According to PBEsol, ZrTiMn2Cu8Ga4 (I4/mmm) has an enthalpy of formation of -0.14 eV per atom.

At the LDA level, zirconium cobalt nickel silicide (Zr2Co3NiSi4) (P-4m2, tetragonal) shows an enthalpy of formation of -0.91 eV per atom.

At the LDA level, intermetallic Mn3Sn (Pm-3n, cubic) (remark: not the ground state; doubtful) shows an enthalpy of formation of 0.28 eV per atom.

At the AM05 level, Ta2Ru4CoNi (P4/mmm) (remark: doubtful: it includes the strain energy of another functional's geometry) shows an enthalpy of formation of -0.21 eV per atom.

According to PBEsol, Ti3VC3 (Cmcm) has an enthalpy of formation of -0.78 eV per atom.

At the PET-OMat-S (machine-learned potential) level, CoCu2Ni2 (I4mm) shows an enthalpy of formation of 0.05 eV per atom.

At the PET-OMAD-S (machine-learned potential) level, ordered Hg0.5Cd0.5S0.5Te0.25Se0.25 (P1, triclinic) shows an enthalpy of formation of -0.34 eV per atom.

According to HSE06, niobium chromium nitride (Nb5CrN6) (C2/m, monoclinic) (remark: not the ground state) has an enthalpy of formation of -0.99 eV per atom.

According to PBEsol, rhombohedral BaBiO3 (R-3) has an enthalpy of formation of -1.89 eV per atom.

According to WC, intermetallic MoIr2 (P6/mmm, hexagonal) (remark: doubtful: it includes the strain energy of another functional's geometry) has an enthalpy of formation of -0.08 eV per atom.

At the TM level, intermetallic Ni3AgCuGa3 (Pmm2, orthorhombic) (remark: doubtful: the cell isn't fully relaxed) shows an enthalpy of formation of -0.16 eV per atom.

According to SCAN, magnesium lanthanum indium silicide (Mg2LaInSi) (I4mm, tetragonal) (remark: doubtful: it includes the strain energy of another functional's geometry) has an enthalpy of formation of -0.48 eV per atom.